1. CdGeI4 (C2/m, monoclinic): r2SCAN+rVV10 heat of formation -0.50 eV atom⁻¹
2. KAg2MnCl6 (P1): r2SCAN+U+rVV10 heat of formation -1.20 eV atom⁻¹